GeSi<sub>5</sub>C<sub>6</sub> (space group R3) by PET-OMAD-S (machine-learned potential) => enthalpy of formation -0.15 eV atom⁻¹